Relaxed structures from a DFT study of interstitial O near the interface of amorphous ZrO2 on amorphous Al2O3

They can include metastable forms and reference structures, such as a clean host or a free molecule. Learned potentials proposed many of the starting structures, and made any amorphous part.

A periodic cell (Al52O159Zr40, charge +2), relaxed in r2SCAN:
251
Lattice="11 0 0 0 11 0 0 0 23.5601" pbc="T T T"
O 0.703 4.536 0.074
Zr 0.019 6.573 0.152
Zr 4.614 2.268 0.42
Zr 1.083 9.504 0.356
O 2.296 0.177 0.513
O 9.612 3.11 0.495
O 3.846 5.365 0.486
O 6.975 7.168 0.564
Zr 8.085 1.794 0.781
O 9.914 8.23 0.987
Zr 7.93 8.864 0.986
Zr 4.417 10.021 0.991
O 4.311 7.726 1.442
O 8.49 10.921 1.39
O 1.363 7.629 1.513
O 7.445 4.911 1.596
O 0.894 2.023 1.655
O 6.216 9.749 1.759
Zr 5.388 5.713 1.917
O 4.302 1.037 1.981
O 4.992 3.637 2.046
Zr 10.853 3.78 2.049
O 10.155 5.787 2.063
O 0.566 9.965 2.283
O 6.929 1.618 2.555
O 3.186 9.817 2.616
Zr 2.029 0.596 2.748
O 1.68 4.601 2.887
Zr 10.524 8.106 2.96
Zr 2.966 7.86 3.132
O 8.473 8.918 3.082
Zr 7.373 10.767 3.332
Zr 8.302 5.299 3.415
O 3.917 6.087 3.387
O 6.658 6.619 3.399
O 9.497 3.468 3.513
Zr 5.165 2.321 3.614
O 0.959 5.26 3.917
O 1.12 6.756 3.929
O 3.254 1.616 4.098
O 8.975 0.536 4.343
O 7.031 3.888 4.255
O 9.405 6.928 4.342
O 0.962 0.738 4.474
O 6.165 9.605 4.526
O 4.531 3.875 4.76
O 0.149 8.882 4.81
Zr 7.479 7.911 4.896
Zr 2.96 5.098 4.98
O 3.46 8.353 5
O 6.441 1.464 5.145
Zr 8.37 2.41 5.057
O 1.901 3.46 5.647
Zr 10.48 10.724 5.553
O 7.571 5.968 5.759
O 8.781 9.243 5.817
Zr 2.34 1.399 5.988
Zr 5.971 4.659 6.045
Zr 10.804 7.176 6.137
O 4.138 0.368 6.24
Zr 4.747 9.395 6.15
O 10.074 1.935 6.268
O 10.2 5.17 6.282
O 1.595 6.02 6.31
O 4.142 5.841 6.5
O 7.735 3.416 6.732
O 6.484 8.287 6.66
O 1.313 10.823 6.771
O 4.867 3.222 7.222
Zr 0.734 4.123 7.223
Zr 5.735 1.371 7.444
O 1.022 8.129 7.516
O 7.793 0.765 7.554
Zr 8.537 5.212 7.619
Zr 7.83 9.655 7.603
O 9.947 10.49 7.613
O 9.411 7.217 7.754
O 1.587 2.317 7.885
Zr 2.76 6.932 7.884
O 3.721 8.749 7.941
O 5.817 10.323 7.918
O 6.465 5.245 8.016
Zr 9.549 1.602 8.249
O 10.008 3.725 8.43
Zr 0.754 9.912 8.526
O 1.474 5.391 8.626
O 3.967 0.972 8.833
Zr 5.097 4.175 9.06
O 6.184 2.363 9.236
O 4.125 6.02 9.444
O 0.039 0.775 9.532
O 8.407 9.26 9.486
O 8.598 5.552 9.644
Zr 4.326 10.037 9.551
Zr 2.259 1.776 9.794
O 3.208 3.638 9.807
O 2.215 10.431 9.869
Zr 9.508 7.414 9.961
O 8.94 2.152 10.131
O 2.292 7.392 10.145
O 5.82 8.489 10.14
O 0.066 8.737 10.092
Zr 2.105 5.311 10.559
O 0.821 3.671 10.658
Zr 9.616 4.022 10.665
O 5.851 10.938 10.672
O 5.62 4.022 11.092
O 10.699 6.053 11.112
Zr 4.558 7.234 11.073
Zr 5.678 1.869 11.152
Zr 7.305 9.61 11.204
O 3.743 1.574 11.425
O 3.697 9.06 11.44
Zr 10.21 0.832 11.492
O 8.489 7.853 11.622
Zr 1.588 8.94 11.595
O 1.322 1.419 11.774
O 8.232 0.333 11.95
O 8.276 4.434 12.185
O 3.265 5.963 12.191
O 6.22 6.538 12.207
O 10.2 2.704 12.304
Al 6.552 4.799 12.312
O 10.992 10.101 12.317
Al 0.916 3.141 12.388
Al 2.787 1.207 12.908
Al 10.803 6.271 12.894
O 6.519 2.119 12.971
O 1.164 7.453 13.012
Al 7.584 7.34 13.136
O 0.749 4.781 13.187
O 6.968 9.092 13.164
O 2.158 10.456 13.41
O 2.28 2.895 13.539
Al 8.147 1.332 13.552
O 9.139 6.309 13.697
O 4.311 0.62 13.783
Al 2.785 6.596 13.815
O 9.846 0.728 13.869
O 6.635 4.598 14.075
O 3.589 8.187 14.14
Al 0.363 10.674 14.078
Al 8.427 4.543 14.177
Al 5.657 1.518 14.419
Al 3.634 10.012 14.434
O 8.673 2.812 14.492
O 4.406 5.84 14.641
O 7.056 0.451 14.74
Al 1.566 4.095 14.836
Al 6.877 9.678 14.844
O 6.799 7.314 14.899
O 0.896 1.207 15.061
Al 10.261 2.126 15.095
O 1.971 5.842 15.249
Al 4.934 7.513 15.175
Al 5.401 4.581 15.322
O 10.852 9.64 15.406
O 10.862 3.848 15.473
O 5.209 9.483 15.452
O 5.236 2.762 15.614
O 8.255 9.171 15.824
O 3.138 10.851 15.945
O 8.446 5.211 15.969
Al 8.227 7.305 16.075
Al 2.212 1.359 16.217
O 2.417 3.207 16.165
O 9.998 7.078 16.379
O 9.702 1.227 16.514
Al 9.338 10.426 16.542
Al 10.269 5.198 16.606
Al 0.068 8.452 16.692
O 4.294 7.311 16.827
Al 2.308 6.272 16.988
O 5.851 4.887 17.059
Al 4.34 10.31 17.2
O 1.641 7.931 17.346
Al 5.532 2.371 17.387
Al 7.64 4.689 17.507
O 0.74 5.524 17.542
O 5.376 0.68 17.621
O 7.267 2.863 17.563
O 7.351 7.139 17.643
Al 8.557 1.684 17.739
O 8.035 0.013 17.775
O 10.345 9.684 17.819
O 2.481 1.558 17.93
Al 2.521 3.4 17.959
Al 5.601 7.595 17.966
O 9.584 4.395 18.108
O 3.186 5.171 18.094
O 5.49 9.303 18.18
O 2.955 10.093 18.392
O 4.397 3.147 18.591
Al 4.894 4.963 18.625
Al 6.794 10.331 18.79
Al 2.12 8.677 18.877
O 1.143 3.557 19.127
Al 0.142 5.068 19.207
O 9.158 2.066 19.326
O 7.606 5.142 19.257
O 5.298 6.573 19.335
Al 2.647 0.527 19.44
Al 8.011 7.011 19.413
Al 10.665 10.382 19.413
O 9.735 6.904 19.638
O 7.617 8.913 19.6
O 0.822 0.645 19.721
Al 8.794 3.85 19.757
O 0.68 9.01 19.858
O 1.092 6.241 20.23
O 3.033 7.932 20.169
O 6.671 0.446 20.262
Al 0.94 2.314 20.363
O 5.317 4.427 20.437
O 2.697 2.015 20.483
Al 3.932 3.225 20.573
Al 10.992 7.581 20.605
O 9.425 10.784 20.578
Al 8.245 1.278 20.687
O 10.231 4.267 20.718
O 3.715 10.665 20.759
O 7.815 3.035 21.032
Al 2.679 6.329 21
Al 5.77 6.082 21.102
O 7.267 7.029 21.126
O 2.952 4.558 21.344
Al 7.211 8.77 21.296
Al 3.947 8.928 21.343
Al 5.252 0.32 21.429
O 5.02 2.24 21.604
O 5.632 9.403 21.694
Al 6.349 3.47 21.801
O 4.382 6.958 21.881
O 0.399 2.419 22.08
O 0.078 8.096 22.322
Al 9.473 10.627 22.322
O 8.416 1.02 22.482
Al 10.325 3.885 22.492
O 6.422 5.08 22.523
O 8.325 9.3 22.567
O 2.02 6.426 22.746
O 9.389 5.518 22.936
Al 2.488 4.571 23.103
O 3.141 8.904 23.053
O 0.001 10.977 23.084
O 5.109 0.383 23.225
O 2.739 2.802 23.432
Al 1.263 1.571 23.452
O 6.55 2.739 23.495
Al 7.724 5.675 23.53
Al 3.541 7.092 23.489

A periodic cell (Al52O159Zr40), relaxed in r2SCAN:
251
Lattice="11 0 0 0 11 0 0 0 23.5601" pbc="T T T"
O 0.707 4.499 0.099
Zr 0.031 6.552 0.146
Al 3.293 7.12 0.088
Zr 4.628 2.225 0.409
Zr 1.124 9.458 0.374
O 9.623 3.096 0.524
O 7.083 7.26 0.48
O 2.32 0.141 0.559
O 3.721 5.392 0.563
Zr 8.136 1.775 0.83
O 10.094 8.261 1.046
Zr 8.044 8.906 1.068
Zr 4.498 9.962 1.058
O 1.657 7.548 1.274
O 4.382 7.739 1.436
O 8.618 10.922 1.397
O 0.865 1.938 1.646
O 7.432 4.99 1.574
O 6.324 9.805 1.777
Zr 5.355 5.768 1.896
O 4.345 1.04 1.985
O 5.018 3.636 1.991
Zr 10.986 3.798 2.102
O 10.257 5.827 2.104
O 0.746 9.825 2.373
O 6.965 1.574 2.573
Zr 2.091 0.583 2.744
O 1.957 4.39 2.739
O 3.321 9.838 2.712
Zr 10.671 8.048 3.049
O 8.524 8.926 3.116
Zr 3.002 7.887 3.281
Zr 8.296 5.325 3.382
O 3.993 6.118 3.436
O 6.675 6.706 3.358
O 9.411 3.546 3.462
Zr 7.462 10.76 3.49
Zr 5.223 2.353 3.563
O 1.085 3.916 3.856
O 1.266 7.046 3.913
O 3.304 1.607 4.092
O 9.136 0.732 4.153
O 6.948 3.914 4.199
O 9.415 6.936 4.379
O 6.065 9.524 4.45
O 1.042 0.714 4.482
O 4.459 3.86 4.693
Zr 2.754 4.95 4.723
Zr 7.486 7.935 4.874
Zr 8.406 2.493 5.005
O 10.915 8.954 4.959
O 6.57 1.39 5.119
O 3.459 8.361 5.186
Zr 10.447 10.838 5.504
O 8.466 9.717 5.605
O 7.535 5.979 5.695
Zr 2.447 1.355 5.957
Zr 5.875 4.716 5.97
O 2.174 3.378 6.072
Zr 10.904 7.125 6.052
O 4.256 0.409 6.223
O 10.051 1.975 6.244
O 1.595 5.91 6.171
Zr 4.825 9.431 6.156
O 10.195 5.141 6.282
O 4.119 5.841 6.402
O 7.677 3.47 6.678
O 6.554 8.324 6.678
O 1.377 10.866 6.815
O 4.927 3.233 7.178
Zr 0.717 4.146 7.283
Zr 5.873 1.437 7.413
O 1.125 8.079 7.429
O 9.985 10.433 7.535
Zr 8.487 5.255 7.557
O 9.402 7.308 7.637
Zr 7.868 9.746 7.573
O 7.89 0.846 7.673
Zr 2.879 6.905 7.665
O 5.866 10.396 7.929
O 6.413 5.306 7.968
O 3.788 8.739 7.971
O 1.098 2.269 8.129
Zr 9.749 1.63 8.289
O 9.929 3.814 8.446
Zr 0.768 9.837 8.461
O 1.475 5.522 8.572
O 3.887 1.017 8.789
Zr 5.093 4.202 9.014
O 6.175 2.402 9.245
O 4.083 6.054 9.409
O 8.407 9.301 9.493
Zr 4.303 10.084 9.526
O 10.916 0.532 9.627
O 8.556 5.625 9.596
O 3.17 3.643 9.659
Zr 2.221 1.778 9.785
O 2.199 10.423 9.844
Zr 9.466 7.46 9.925
O 9.015 2.18 10.124
O 0.091 8.669 10.056
O 5.791 8.521 10.153
O 2.323 7.427 10.314
Zr 2.14 5.349 10.492
Zr 9.593 4.092 10.642
O 0.822 3.754 10.67
O 5.809 10.982 10.665
O 5.565 4.062 11.074
O 10.627 6.078 11.118
Zr 4.479 7.303 11.07
Zr 5.66 1.91 11.161
Zr 7.274 9.637 11.18
O 3.726 1.641 11.443
Zr 10.152 0.857 11.512
O 3.695 9.151 11.465
O 8.454 7.886 11.61
Zr 1.569 8.975 11.587
O 1.292 1.457 11.751
O 8.159 0.395 11.949
O 8.216 4.462 12.148
O 3.262 5.916 12.204
O 6.17 6.588 12.207
O 10.175 2.759 12.306
Al 6.497 4.855 12.289
O 10.933 10.1 12.324
Al 0.882 3.196 12.382
Al 2.748 1.241 12.902
Al 10.782 6.298 12.887
O 6.458 2.152 12.999
O 1.148 7.469 13.031
Al 7.55 7.373 13.122
O 0.695 4.806 13.233
O 6.954 9.128 13.163
O 2.111 10.486 13.393
O 2.226 2.909 13.549
Al 8.09 1.363 13.554
O 9.105 6.329 13.688
O 4.246 0.652 13.824
Al 2.756 6.596 13.808
O 9.798 0.749 13.869
Al 8.397 4.572 14.14
O 6.613 4.659 14.053
O 3.555 8.2 14.14
Al 0.316 10.681 14.069
Al 5.605 1.538 14.45
Al 3.574 10.023 14.423
O 8.636 2.843 14.483
O 7.018 0.474 14.746
O 4.382 5.887 14.671
Al 1.528 4.088 14.849
Al 6.853 9.699 14.844
O 6.775 7.344 14.907
O 0.845 1.202 15.08
Al 10.216 2.133 15.097
Al 4.908 7.554 15.191
Al 5.399 4.639 15.315
O 1.956 5.831 15.259
O 5.179 9.504 15.445
O 10.818 9.643 15.405
O 10.831 3.835 15.496
O 5.203 2.85 15.571
O 8.229 9.183 15.827
O 3.039 10.778 15.949
O 8.42 5.223 15.968
Al 8.202 7.312 16.085
Al 2.178 1.325 16.228
O 2.382 3.184 16.175
O 9.98 7.082 16.384
O 9.629 1.222 16.505
Al 9.321 10.42 16.544
Al 10.235 5.188 16.609
Al 0.057 8.455 16.689
O 4.324 7.38 16.861
Al 2.25 6.244 16.997
O 5.847 4.899 17.069
Al 4.349 10.297 17.159
Al 5.486 2.424 17.331
O 1.626 7.916 17.34
O 5.264 0.754 17.379
O 7.233 2.848 17.538
Al 7.636 4.656 17.502
O 0.705 5.5 17.545
O 7.357 7.165 17.676
Al 8.495 1.653 17.751
O 10.34 9.69 17.82
O 8.017 10.971 17.815
O 2.459 1.533 17.939
Al 2.515 3.377 17.966
Al 5.617 7.635 18.007
O 9.561 4.36 18.099
O 3.182 5.174 18.077
O 5.556 9.363 18.203
O 2.988 10.063 18.391
O 4.385 3.159 18.593
Al 4.891 4.982 18.639
Al 2.142 8.65 18.874
Al 6.919 10.209 18.918
O 1.141 3.538 19.138
Al 0.128 5.047 19.221
O 7.598 5.11 19.246
O 9.116 2.05 19.323
Al 2.671 0.492 19.446
O 5.307 6.588 19.366
Al 10.681 10.366 19.423
Al 8.009 6.938 19.454
O 9.744 6.825 19.646
O 0.844 0.618 19.743
O 7.678 8.817 19.716
Al 8.792 3.829 19.768
O 0.681 8.975 19.832
O 1.124 6.225 20.171
O 3.047 7.909 20.166
O 6.689 0.413 20.274
Al 0.974 2.292 20.383
O 5.33 4.424 20.446
O 2.728 1.987 20.473
Al 3.96 3.201 20.575
Al 0.008 7.54 20.591
O 9.435 10.778 20.574
Al 8.249 1.272 20.719
O 10.229 4.238 20.731
O 3.732 10.62 20.765
Al 2.691 6.302 21.005
O 7.816 3.036 21.054
Al 5.704 6.068 21.177
O 7.269 6.925 21.185
O 2.971 4.518 21.34
Al 5.263 0.265 21.443
Al 7.244 8.662 21.424
Al 3.957 8.863 21.389
O 5.047 2.209 21.596
O 5.658 9.345 21.688
Al 6.36 3.449 21.849
O 4.316 6.94 21.944
O 0.414 2.397 22.085
O 0.053 8.06 22.292
Al 9.51 10.621 22.328
O 8.455 1.013 22.492
Al 10.319 3.848 22.532
O 6.344 5.055 22.602
O 8.393 9.284 22.6
O 1.948 6.35 22.659
O 9.39 5.494 22.94
Al 2.478 4.534 23.106
O 3.116 8.91 23.053
O 0.055 10.948 23.064
O 5.1 0.326 23.224
O 2.749 2.76 23.419
Al 1.258 1.519 23.47
O 6.576 2.682 23.504
Al 7.717 5.714 23.498

A periodic cell (Al52O159Zr40, charge -1, net moment 1 μB), relaxed in r2SCAN:
251
Lattice="11 0 0 0 11 0 0 0 23.5601" pbc="T T T"
O 0.72 4.507 0.086
Zr 0.017 6.531 0.191
O 9.631 3.101 0.345
Zr 1.102 9.465 0.311
O 2.307 0.12 0.474
Zr 4.623 2.225 0.472
O 3.859 5.344 0.483
O 6.998 7.238 0.458
Zr 8.131 1.885 0.94
O 9.883 8.167 1.004
Zr 7.931 8.899 1.038
Zr 4.392 9.989 1.045
O 4.311 7.713 1.448
O 8.497 10.964 1.397
O 7.381 4.956 1.538
O 1.365 7.626 1.453
O 0.82 1.896 1.583
O 6.203 9.758 1.78
Zr 5.385 5.701 1.933
O 4.208 1.01 1.999
O 4.948 3.618 2.07
Zr 10.882 3.725 2.07
O 10.159 5.715 2.06
O 0.549 9.953 2.235
O 6.759 1.524 2.543
Zr 1.98 0.584 2.74
O 3.139 9.79 2.651
O 9.059 3.064 2.831
Zr 10.61 8.146 2.937
O 1.583 4.212 2.962
O 8.456 8.964 3.095
Zr 2.951 7.839 3.247
Zr 8.323 5.268 3.384
O 3.915 6.061 3.39
O 6.688 6.657 3.363
Zr 7.345 10.77 3.409
Zr 5.124 2.312 3.661
O 1.19 6.986 3.925
O 3.222 1.575 4.122
O 6.918 3.918 4.214
O 8.957 0.654 4.289
O 9.432 6.976 4.334
O 0.921 0.718 4.466
O 9.752 4.142 4.501
Zr 2.604 4.814 4.496
O 6.065 9.582 4.488
O 4.376 3.861 4.761
O 10.996 9.034 4.806
Zr 7.489 7.915 4.88
Zr 8.396 2.526 5.016
O 3.413 8.363 5.117
O 6.428 1.487 5.186
O 1.679 3.328 5.614
Zr 10.354 10.793 5.564
O 7.539 5.986 5.742
Zr 0.151 7.147 5.77
O 8.565 9.475 5.758
Zr 2.298 1.373 5.989
Zr 5.854 4.723 6.008
O 1.72 5.829 6.099
Zr 4.764 9.411 6.16
O 4.148 0.387 6.281
O 10.039 1.897 6.309
O 4.27 5.94 6.546
O 10.246 5.527 6.61
O 6.436 8.268 6.631
O 7.743 3.49 6.719
O 1.298 10.819 6.786
O 4.883 3.221 7.206
Zr 0.707 4.128 7.223
Zr 5.778 1.357 7.415
O 1.032 8.022 7.388
O 7.782 0.731 7.626
Zr 8.447 5.306 7.622
O 9.944 10.402 7.622
Zr 2.915 6.847 7.68
Zr 7.839 9.489 7.682
O 1.604 2.345 7.919
O 6.413 5.269 8.03
O 8.831 7.541 7.989
O 3.692 8.733 7.965
O 5.811 10.298 7.956
Zr 9.507 1.564 8.267
O 9.995 3.704 8.422
O 1.587 5.409 8.533
Zr 0.752 9.807 8.453
O 3.95 0.971 8.874
Zr 5.074 4.175 9.034
O 6.16 2.37 9.239
O 4.093 6.041 9.447
O 0.021 0.742 9.527
Zr 4.303 10.035 9.535
O 8.601 5.554 9.653
O 8.465 9.54 9.679
Zr 2.241 1.752 9.782
O 3.2 3.631 9.822
O 2.182 10.391 9.854
Zr 9.404 7.498 9.989
O 8.919 2.157 10.145
O 0.06 8.695 10.062
O 5.814 8.489 10.152
O 2.284 7.404 10.294
Zr 2.111 5.338 10.508
Zr 9.61 4.039 10.632
O 0.798 3.719 10.659
O 5.771 10.954 10.732
Zr 5.636 1.899 11.145
O 5.617 4.052 11.078
O 10.656 6.081 11.114
Zr 4.503 7.26 11.08
Zr 7.251 9.674 11.254
Zr 10.166 0.824 11.457
O 3.708 1.605 11.463
O 3.693 9.095 11.477
Zr 1.57 8.948 11.572
O 8.392 7.878 11.656
O 1.28 1.426 11.77
O 8.178 0.398 11.998
O 8.263 4.46 12.189
O 3.251 5.917 12.215
O 6.164 6.563 12.242
O 10.168 2.695 12.294
Al 6.538 4.831 12.297
O 10.931 10.094 12.319
Al 0.872 3.159 12.377
Al 2.736 1.223 12.914
Al 10.779 6.286 12.883
O 6.462 2.153 12.984
O 1.147 7.458 13.046
O 0.671 4.776 13.225
Al 7.523 7.37 13.167
O 6.932 9.123 13.234
O 2.111 10.469 13.407
O 2.225 2.905 13.543
Al 8.112 1.375 13.559
O 9.111 6.345 13.714
O 4.244 0.65 13.842
Al 2.751 6.603 13.812
O 9.797 0.731 13.911
O 6.626 4.641 14.066
Al 8.415 4.575 14.147
Al 0.312 10.677 14.067
O 3.559 8.199 14.162
Al 5.609 1.553 14.428
Al 3.574 10.019 14.436
O 8.656 2.846 14.497
O 4.378 5.877 14.679
O 7.019 0.505 14.767
Al 1.528 4.085 14.838
O 6.768 7.309 14.939
Al 6.851 9.739 14.884
O 0.862 1.204 15.069
Al 10.23 2.127 15.107
Al 4.911 7.543 15.197
Al 5.404 4.634 15.317
O 1.946 5.831 15.257
O 10.825 9.651 15.425
O 10.842 3.836 15.51
O 5.182 9.509 15.475
O 5.21 2.838 15.582
O 8.232 9.19 15.839
O 8.43 5.227 15.972
O 3.047 10.781 15.962
Al 8.21 7.314 16.082
Al 2.186 1.33 16.22
O 2.391 3.187 16.165
O 9.982 7.09 16.396
O 9.667 1.236 16.534
Al 10.24 5.192 16.613
Al 9.332 10.434 16.55
Al 0.05 8.463 16.709
O 4.311 7.379 16.861
Al 2.25 6.254 16.993
O 5.853 4.914 17.063
Al 4.348 10.289 17.169
Al 5.497 2.406 17.339
O 5.277 0.735 17.448
O 1.622 7.924 17.353
O 7.238 2.858 17.549
Al 7.635 4.671 17.503
O 0.701 5.524 17.558
O 7.365 7.177 17.671
O 8.01 0 17.794
Al 8.517 1.675 17.76
O 10.332 9.698 17.841
O 2.455 1.534 17.928
Al 2.526 3.378 17.956
Al 5.62 7.631 17.992
O 9.557 4.366 18.095
O 3.172 5.179 18.069
O 5.547 9.352 18.212
O 2.985 10.057 18.4
O 4.381 3.161 18.559
Al 4.879 4.979 18.621
Al 2.124 8.657 18.888
Al 6.895 10.255 18.893
O 1.143 3.55 19.119
Al 0.128 5.062 19.226
O 7.604 5.14 19.245
O 9.133 2.058 19.334
O 5.302 6.586 19.339
Al 2.676 0.498 19.433
Al 8.035 6.981 19.429
Al 10.661 10.373 19.454
O 9.764 6.853 19.638
O 0.849 0.614 19.731
O 7.705 8.874 19.674
Al 8.78 3.84 19.758
O 0.671 8.982 19.857
O 1.11 6.219 20.233
O 3.031 7.912 20.18
O 6.681 0.438 20.27
Al 0.983 2.292 20.347
O 2.738 2.001 20.442
O 5.303 4.426 20.412
Al 3.955 3.217 20.592
Al 0.004 7.551 20.63
O 9.426 10.809 20.609
Al 8.242 1.297 20.74
O 10.221 4.261 20.701
O 3.725 10.645 20.764
O 7.786 3.046 21.015
Al 2.687 6.305 21.032
Al 5.767 6.056 21.105
O 7.281 6.984 21.129
O 2.954 4.527 21.358
Al 7.246 8.714 21.371
Al 3.962 8.9 21.354
Al 5.261 0.296 21.454
O 5.042 2.224 21.609
O 5.656 9.374 21.649
Al 6.366 3.435 21.874
O 4.384 6.934 21.885
O 0.453 2.415 22.036
O 0.096 8.067 22.33
Al 9.443 10.685 22.376
O 8.406 1.072 22.524
Al 10.349 3.873 22.473
O 6.418 5.067 22.512
O 8.347 9.319 22.594
O 2.028 6.393 22.751
O 9.394 5.542 22.901
O 3.154 8.873 23.039
O 0.025 10.959 23.038
Al 2.499 4.531 23.134
O 5.082 0.335 23.237
Al 1.253 1.515 23.425
O 2.757 2.759 23.432
O 6.554 2.717 23.542
Al 7.725 5.713 23.5
Al 3.536 7.072 23.516
